With WC, we obtain for HfCa4Ge3O12 [P-1] (remark: doubtful: it includes the strain energy of another functional's geometry) a ΔH_f of -2.68 eV/atom.
With SG4, we obtain for GaInPSb [Pmm2] a ΔH_f of -0.07 eV/atom.